Simulation summary

- bare Mo(110) slab, C atom (bonded to 3 H and Pt) of intact adsorbed Pt(MeCp)Me3, 0.89 nm⁻² coverage: PBEsol ΔSCF on r²SCAN+rVV10 geometries (remark: its lab check passed, but had no case like this; partly dissociated, with a bond stretched by over 18%) core-level C 1s binding energy (from the Fermi level, calibrated to one measured line) 283.50 eV